First-principles data

Task: estimate the r2SCAN+rVV10 shifted to the HSE06 gap result for EuRbCs$_{2}$Cl$_{6}$ (space group R$\bar{3}$m).
Answer: refractive index at 589 nm (across c) 1.60 and refractive index at 589 nm (along c) 1.59